Relaxed structures from a DFT study of interstitial H near the interface of Si3N4 on GaN(1-100)

They can include metastable forms and reference structures, such as a clean host or a free molecule. Learned potentials proposed many of the starting structures, and made any amorphous part.

A periodic cell (Ga160H37N300Si100, charge -1), relaxed in HSE06:
597
Lattice="12.7344 10.3688 0 -12.7344 10.3688 0 -0.7444 -0.0573 24.4299" pbc="T T T"
Ga -8.034 12.766 0.449
Ga -1.822 2.417 0.512
N 4.555 4.465 0.529
Ga -1.791 12.806 0.531
Ga 4.679 12.787 0.455
Ga -4.943 12.959 0.454
Ga 7.776 12.961 0.455
N 4.557 14.835 0.526
N 1.283 4.68 0.637
N -11.308 9.587 0.615
N 1.433 9.633 0.631
N -1.905 4.453 0.741
N -5.044 4.607 0.698
N -1.888 9.695 0.69
N 10.82 9.662 0.677
Ga 1.465 12.894 0.665
N 1.292 14.937 0.699
N -5.045 14.974 0.698
Ga 1.462 2.54 0.803
N -7.973 9.657 0.842
N -1.909 14.822 0.751
Ga -8.173 7.733 0.929
Ga -1.896 7.728 0.93
Ga 1.275 7.697 0.891
Ga 4.546 7.748 0.931
N 4.733 9.691 0.855
Ga 1.279 18.046 0.913
Ga -1.908 18.081 0.926
Ga -5.019 7.708 0.964
Ga 7.708 7.706 0.963
N -4.959 9.645 0.98
N 7.763 9.644 0.979
N -0.286 1.845 1.512
Ga -0.191 10.336 1.526
Ga 12.522 10.305 1.504
N -3.389 12.317 1.544
N 9.311 12.315 1.538
Ga 2.931 5.147 1.58
Ga -9.679 10.309 1.632
Ga 3.03 10.34 1.644
N -9.539 12.223 1.571
N -0.192 12.291 1.56
N 3.094 12.301 1.603
N -6.455 12.354 1.576
N 6.244 12.358 1.579
Ga 2.952 15.495 1.578
Ga -3.448 5.134 1.736
Ga 6.094 5.122 1.684
Ga -0.281 5.153 1.691
Ga -3.378 10.379 1.735
Ga 9.351 10.378 1.73
Ga -3.461 15.501 1.74
Ga -0.293 15.506 1.694
Ga 6.106 15.49 1.687
N -6.627 7.053 1.841
N -0.319 7.118 1.843
N 2.91 7.106 1.754
N 6.099 7.062 1.838
Ga -6.51 10.42 1.79
Ga 6.22 10.421 1.793
N 2.916 17.442 1.752
N -0.323 17.461 1.845
N -3.45 7.075 1.878
N -3.458 17.437 1.879
H 1.411 3.205 2.44
Ga -0.118 2.569 3.37
Ga 2.941 2.589 3.386
N -0.209 9.723 3.428
Ga -3.401 12.921 3.445
Ga -0.214 12.906 3.438
Ga 3.025 12.925 3.449
Ga 9.363 12.925 3.441
N 2.971 14.877 3.445
N -0.205 20.067 3.419
N -3.434 4.499 3.546
N -0.269 4.534 3.527
N 3.011 4.565 3.462
N -9.757 9.677 3.473
N 2.981 9.705 3.481
Ga -6.575 12.939 3.453
Ga 6.188 12.936 3.457
N -6.596 14.882 3.511
N -3.426 14.861 3.549
N -0.243 14.857 3.515
N 6.127 14.874 3.511
Ga 2.941 7.735 3.571
Ga -6.609 7.753 3.62
Ga -3.426 7.754 3.646
Ga -0.255 7.757 3.617
Ga 6.134 7.755 3.619
Ga 9.316 7.754 3.646
N -6.574 9.716 3.587
N -3.382 9.718 3.554
N 6.173 9.719 3.588
N 9.364 9.717 3.551
Ga -0.256 18.121 3.618
Ga 2.938 18.094 3.571
N -1.765 1.942 4.373
N 1.403 1.881 4.441
Ga 1.375 5.139 4.393
Ga 4.553 5.17 4.439
Ga -11.357 10.328 4.39
Ga -1.774 10.345 4.425
Ga 1.378 10.346 4.384
Ga 4.557 10.348 4.444
Ga -8.196 10.369 4.431
Ga 10.98 10.367 4.41
N -8.17 12.316 4.396
N -4.981 12.304 4.411
N -1.801 12.294 4.395
N 1.4 12.301 4.373
N 4.596 12.3 4.414
N 7.771 12.304 4.41
Ga 1.371 15.503 4.405
Ga 4.537 15.519 4.431
Ga -5.018 5.153 4.458
Ga -1.832 5.152 4.465
N -8.21 7.1 4.497
N -5.025 7.106 4.529
N -1.839 7.112 4.537
N 1.354 7.107 4.485
N 4.535 7.127 4.502
N 7.718 7.107 4.528
Ga -4.979 10.356 4.469
Ga 7.773 10.357 4.468
Ga -5.014 15.522 4.46
Ga -1.824 15.507 4.461
N -1.832 17.46 4.534
N 1.353 17.456 4.484
Ga 1.388 2.547 6.25
Ga -1.786 2.554 6.236
N -11.358 9.681 6.243
N 1.376 9.704 6.234
Ga -8.172 12.941 6.243
Ga 1.387 12.926 6.237
N -5.011 4.516 6.293
N -1.825 4.507 6.301
N 1.382 4.509 6.256
N 4.559 4.527 6.28
Ga -5.014 7.75 6.341
Ga -1.828 7.741 6.346
Ga 1.365 7.741 6.303
Ga -8.195 7.756 6.315
Ga 4.545 7.757 6.323
Ga 7.724 7.75 6.341
N -8.192 9.711 6.265
N -4.984 9.705 6.286
N -1.783 9.702 6.269
N 4.548 9.714 6.276
N 7.757 9.706 6.285
N 10.956 9.7 6.257
Ga -4.989 12.936 6.266
Ga -1.801 12.92 6.258
Ga 4.577 12.937 6.262
Ga 7.758 12.936 6.265
N -5.008 14.885 6.294
N -1.822 14.869 6.298
N 1.382 14.878 6.259
N 4.554 14.888 6.275
Ga -1.824 18.111 6.34
Ga 1.364 18.1 6.307
N -0.202 1.916 7.203
Ga -3.42 5.14 7.226
Ga -0.212 5.132 7.191
Ga 2.965 5.152 7.2
Ga 6.14 5.16 7.225
N -6.609 7.115 7.246
N -3.429 7.096 7.249
N -0.224 7.092 7.222
N 2.952 7.11 7.225
N 6.131 7.116 7.249
Ga -12.926 10.332 7.187
Ga -9.785 10.347 7.176
Ga -3.383 10.338 7.173
Ga -0.194 10.332 7.189
Ga 2.952 10.348 7.179
Ga 9.362 10.341 7.168
Ga -6.591 10.358 7.16
Ga 6.155 10.356 7.165
N -9.753 12.302 7.202
N -6.582 12.313 7.206
N -3.391 12.293 7.195
N -0.197 12.287 7.19
N 2.976 12.304 7.188
N 6.162 12.311 7.21
N 9.354 12.295 7.19
Ga -3.42 15.511 7.224
Ga -0.215 15.5 7.196
Ga 2.967 15.52 7.205
Ga 6.139 15.529 7.221
N -3.424 17.465 7.247
N -0.226 17.454 7.223
N 2.954 17.472 7.226
Ga -3.384 2.552 9.043
N -0.209 4.488 9.035
Ga -0.241 7.723 9.043
Ga -9.781 7.754 9.045
Ga 2.953 7.753 9.046
N -9.773 9.71 9.013
N -6.584 9.726 8.975
N -3.39 9.681 8.986
N -0.181 9.681 9.028
N 2.962 9.712 9.013
N 6.154 9.726 8.978
N 9.348 9.682 8.982
Ga -3.389 12.921 9.048
Ga -0.191 12.902 9.049
Ga -9.749 12.952 9.037
Ga 2.983 12.951 9.034
N -0.209 14.853 9.036
Ga -0.241 18.092 9.043
N -0.182 20.048 9.028
Ga -0.193 2.534 9.051
N -3.441 4.501 9.068
N 2.985 4.533 9.055
Ga -3.449 7.725 9.078
Ga -6.603 7.77 9.074
Ga 6.135 7.769 9.076
Ga -6.574 12.961 9.061
Ga 6.166 12.961 9.064
N -6.587 14.905 9.066
N -3.439 14.869 9.066
N 2.984 14.899 9.055
N 6.145 14.905 9.062
Ga -3.446 18.095 9.076
Ga -1.822 5.094 9.948
N -1.843 7.048 9.942
Ga -1.799 10.288 9.909
Ga 10.937 10.289 9.909
Ga -8.168 10.402 9.87
Ga -4.98 10.351 9.87
Ga 4.569 10.4 9.87
Ga 7.76 10.351 9.871
Ga -1.822 15.463 9.949
N -1.842 17.416 9.943
N 1.352 17.46 9.949
N -1.787 1.876 9.975
N 1.419 1.908 9.998
Ga 1.379 5.131 9.961
Ga -5.024 5.154 10.043
Ga 4.576 5.175 10.014
N -8.2 7.127 9.986
N -5.042 7.107 10.04
N 1.353 7.093 9.95
N 4.536 7.128 9.985
N 7.697 7.107 10.04
Ga -11.336 10.322 9.991
Ga 1.398 10.321 9.992
N -1.786 12.244 9.97
N -4.974 12.315 9.996
N 1.419 12.276 9.994
N 7.765 12.315 9.995
N -8.178 12.361 10.014
N 4.556 12.36 10.009
Ga -5.024 15.523 10.044
Ga 1.379 15.5 9.962
Ga 4.577 15.544 10.014
N -4.976 9.685 11.638
N 7.761 9.685 11.639
N -8.119 9.779 11.644
N 4.616 9.779 11.644
N -1.786 9.586 11.691
N 10.948 9.586 11.691
Ga -1.76 2.458 11.829
Ga 1.46 2.523 11.838
N -1.833 4.401 11.755
N 1.406 4.468 11.787
Ga -1.901 7.643 11.764
Ga 1.297 7.734 11.754
Ga -8.248 7.823 11.785
Ga 4.487 7.823 11.784
Ga -1.76 12.827 11.826
Ga 1.46 12.892 11.837
N -1.832 14.769 11.755
N 1.406 14.837 11.787
Ga -1.9 18.012 11.764
Ga 1.297 18.103 11.753
N -5.076 4.548 11.908
N 4.61 4.618 11.884
Ga -5.082 7.762 11.895
Ga 7.654 7.762 11.896
N -11.301 9.691 11.856
N 1.434 9.692 11.857
Ga -8.167 13.039 11.875
Ga -4.937 12.964 11.857
Ga 4.567 13.039 11.872
Ga 7.799 12.963 11.856
N -5.075 14.917 11.908
N 4.61 14.986 11.883
Ga -6.509 10.414 12.544
Ga 6.228 10.414 12.544
N -0.3 6.961 12.636
Ga -3.375 10.146 12.619
Ga 9.36 10.146 12.621
N -6.559 12.335 12.65
N 6.175 12.335 12.646
N -0.3 17.33 12.637
Ga -0.235 4.961 12.709
N 2.856 7.1 12.706
Ga -12.962 10.247 12.748
Ga -0.228 10.247 12.748
Ga -0.235 15.33 12.709
N 2.855 17.469 12.707
N -0.096 1.852 12.755
Ga -3.402 4.958 12.789
Ga 2.945 5.165 12.764
N -3.464 6.941 12.766
Ga -9.597 10.333 12.766
Ga 3.139 10.333 12.766
N -3.352 12.105 12.788
N 9.382 12.105 12.791
N -0.095 12.222 12.753
Ga -3.402 15.327 12.789
Ga 2.945 15.534 12.763
N -3.463 17.31 12.768
N -6.733 7.37 12.936
N 6.003 7.371 12.936
Ga -6.614 5.3 13.043
Ga 6.12 5.3 13.043
N -9.7 12.297 12.984
N 3.035 12.297 12.982
H -6.564 12.511 13.654
H 6.168 12.512 13.65
N -8.889 9.163 14.137
N 3.846 9.163 14.137
H -0.762 9.877 14.141
H -0.764 20.244 14.14
Si -10.062 7.98 14.231
Si 2.674 7.98 14.229
N -3.77 9.197 14.203
N 8.965 9.196 14.206
Si -0.296 7.42 14.302
Si -0.296 17.789 14.303
N -3.434 3.882 14.372
N -0.31 4.046 14.353
N 3.17 4.347 14.416
Si -3.457 7.541 14.443
Si -7.278 8.551 14.353
Si 5.458 8.551 14.352
N -6.361 9.967 14.369
N 6.374 9.967 14.37
N -3.433 14.251 14.371
N -0.309 14.416 14.353
N 3.171 14.718 14.415
Si -3.457 17.909 14.444
Si -3.153 2.193 14.509
Si -0.105 2.385 14.461
Si -3.152 12.561 14.508
Si -0.104 12.755 14.459
N 1.061 8.447 14.615
N 1.06 18.817 14.617
Si -9.826 13.034 14.653
Si 2.91 13.035 14.651
N -1.853 7.507 14.962
N -6.719 15.367 14.993
N 6.016 15.369 14.992
N -1.853 17.876 14.964
N -1.567 1.778 15.121
N -1.566 12.147 15.119
Si -4.855 10.039 15.183
Si 7.88 10.04 15.185
N 1.399 2.147 15.399
N 0.287 6.291 15.429
N 1.4 12.519 15.397
N 0.287 16.66 15.43
H -1.562 0.861 15.547
Si 4.473 4.425 15.53
N -4.315 6.32 15.489
H -1.56 11.229 15.544
Si 4.474 14.796 15.529
N -4.315 16.688 15.49
N -4.148 11.596 15.623
N 8.586 11.597 15.625
N 2.878 7.152 15.693
N 2.877 17.522 15.695
N -7.16 7.578 15.755
N 5.575 7.577 15.754
N -8.472 13.028 15.816
N 4.265 13.028 15.811
Si -3.557 4.683 15.856
Si -0.365 4.826 15.852
H -1.796 7.274 15.946
Si -3.557 15.05 15.856
Si -0.364 15.196 15.853
H -1.796 17.647 15.948
Si -5.977 6.307 16.034
Si 6.756 6.305 16.034
Si 1.276 7.45 16.097
Si 1.275 17.82 16.1
N -1.961 4.857 16.515
N -5.038 9.041 16.541
N 7.696 9.043 16.544
H -5.411 13.888 16.465
H 7.323 13.891 16.468
N -1.961 15.225 16.514
Si -8.538 7.12 16.697
Si 4.196 7.119 16.695
H -6.012 8.79 16.674
H 6.723 8.787 16.675
N -4.481 3.557 16.881
N -10.515 10.477 16.906
N 2.22 10.482 16.905
N -4.481 13.924 16.879
N 4.262 5.377 16.988
N 4.263 15.746 16.988
Si 1.612 1.754 17.145
H 1.571 4.866 17.121
Si 1.612 12.128 17.142
H 1.57 15.24 17.125
N 0.633 4.497 17.234
N 0.633 14.869 17.237
Si -4.083 12.247 17.292
Si 8.651 12.249 17.293
Si -8.324 12.613 17.48
Si 4.413 12.616 17.476
N 0.793 8.027 17.571
H -2.83 9.778 17.589
H 9.903 9.777 17.595
N 0.793 18.392 17.577
N -6.127 6.26 17.892
N 6.604 6.259 17.893
Si -4.207 9.466 17.947
Si -11.702 9.723 17.869
Si 1.033 9.725 17.865
N -0.695 9.948 17.946
N -0.696 20.314 17.948
Si 8.524 9.467 17.952
N -7.958 10.973 18.031
N 4.774 10.977 18.031
Si -1.871 5.338 18.128
N -8.895 8.104 18.083
N 3.841 8.104 18.08
Si -9.311 9.848 18.107
Si 3.424 9.849 18.104
N 2.838 12.896 18.142
Si -1.873 15.708 18.125
N -9.898 12.883 18.151
N -7.12 13.662 18.238
N 5.618 13.663 18.234
N 0.231 1.994 18.272
N -2.639 2.111 18.277
Si 5.367 5.092 18.253
N -1.824 7.032 18.314
N -5.001 11.035 18.294
N 7.731 11.037 18.297
N 0.232 12.366 18.272
N -2.638 12.48 18.277
Si 5.369 15.464 18.252
N -1.827 17.401 18.315
Si -0.653 8.214 18.475
Si -0.653 18.582 18.48
Si -1.241 1.044 18.712
Si 0.366 3.694 18.724
Si -1.238 11.415 18.712
Si 0.364 14.066 18.728
H 2.334 6.199 18.865
H 2.337 16.562 18.866
N -3.4 5.132 18.975
N -4.275 8.072 18.956
N 8.455 8.072 18.96
Si -6.529 10.647 19.022
Si 6.203 10.649 19.023
N -3.403 15.497 18.968
N -1.164 4.211 19.239
N -10.647 9.855 19.247
N 2.087 9.853 19.243
N -1.166 14.584 19.239
Si -5.878 7.509 19.273
Si 6.85 7.509 19.272
Si -2.778 3.516 19.411
Si -3.197 6.839 19.393
Si 3.421 7.006 19.415
N -6.694 9.007 19.398
N 6.037 9.009 19.395
Si -2.778 13.884 19.408
Si -3.203 17.204 19.39
Si 3.419 17.375 19.418
N 4.763 5.854 19.709
N 4.767 16.229 19.709
Si 2.744 2.882 19.876
N 1.567 4.175 19.902
H -5.232 4.354 19.894
Si -6.945 13.14 19.906
Si 5.792 13.141 19.902
Si 2.752 13.263 19.863
N 1.561 14.545 19.916
H -5.231 14.719 19.894
N -0.143 8.375 20.08
H -7.378 8.937 20.145
H 5.346 8.938 20.136
N -0.144 18.745 20.086
N -1.689 10.828 20.363
N 11.039 10.826 20.359
Si -11.252 8.943 20.534
Si 1.485 8.934 20.527
N -6.716 11.544 20.503
N 6.013 11.546 20.505
N -8.427 13.635 20.5
N 4.311 13.641 20.493
N -5.781 14.207 20.586
N 6.948 14.215 20.585
N -9.919 7.837 20.817
N 2.827 7.842 20.813
N -3.298 2.827 20.925
N -3.289 13.197 20.929
H -0.668 3.327 20.962
N -2.764 6.891 21.011
N -5.849 7.227 20.999
N 6.868 7.227 20.997
N -10.633 12.196 21.036
N 2.113 12.192 21.009
H -0.672 13.73 20.959
N -2.77 17.242 21.008
Si 4.769 4.797 21.114
Si 4.779 15.169 21.111
H -2.068 6.174 21.233
Si -0.863 9.509 21.17
H -2.068 16.53 21.221
Si -0.867 19.88 21.173
H -5.74 6.268 21.288
H 6.929 6.265 21.289
H 2.782 11.547 21.404
H -9.959 11.555 21.43
Si 1.741 4.982 21.451
N -0.642 12.905 21.546
Si 1.743 15.354 21.468
Si -2.135 1.7 21.557
N -0.657 2.523 21.579
Si -2.118 12.078 21.556
N -12.05 9.791 21.822
N 0.69 9.783 21.815
N 3.341 5.216 21.876
Si -4.716 13.598 21.877
Si 8.013 13.603 21.878
N 3.346 15.574 21.873
Si 0.935 2.323 22.195
Si 0.949 12.696 22.152
N 1.151 6.399 22.331
Si -6.843 11.371 22.295
Si 5.879 11.38 22.298
Si -2.961 7.828 22.389
Si -5.797 8.264 22.442
Si 6.926 8.262 22.44
N 1.158 16.761 22.363
Si -2.967 18.184 22.383
H -1.188 3.93 22.454
Si 2.613 7.446 22.5
N -1.765 9.06 22.527
H -1.171 14.274 22.477
Si 2.61 17.829 22.508
N -1.774 19.418 22.521
N 1.188 3.934 22.639
N -4.224 9.034 22.648
N 8.5 9.018 22.633
N -6.99 9.581 22.658
N 5.735 9.589 22.669
N 1.2 14.294 22.66
N -7.164 15.218 22.682
N 5.573 15.221 22.683
N -1.303 4.879 22.827
N -4.296 4.604 22.853
N -5.615 12.467 22.904
N 7.102 12.479 22.904
N -4.294 14.965 22.857
N -1.289 15.215 22.865
N -10.054 9.189 23.104
N 2.68 9.18 23.109
N -2.599 11.69 23.193
N 10.092 11.672 23.177
N -8.293 11.612 23.294
N 4.422 11.622 23.301
Si 0.314 5.214 23.393
Si 4.061 5.287 23.436
Si -2.904 10.021 23.387
Si 9.813 10.005 23.378
Si -11.525 10.101 23.401
Si 1.212 10.084 23.393
Si 0.323 15.571 23.434
Si 4.065 15.659 23.427
Si -5.747 5.332 23.523
Si -8.545 9.911 23.527
Si 4.178 9.92 23.533
Si -5.749 15.696 23.523
N 1.007 1.406 23.613
Si -2.791 5.16 23.579
N -5.848 7.028 23.645
N 6.883 7.025 23.644
N 1.02 11.764 23.561
Si -2.791 15.518 23.581
N -2.863 6.823 23.735
N -9.001 6.92 23.675
N 3.732 6.921 23.679
N -2.859 17.179 23.729
H 0.016 6.983 23.996
H -0.011 17.15 24.098
H -5.764 9.843 24.426
H 6.961 9.843 24.425
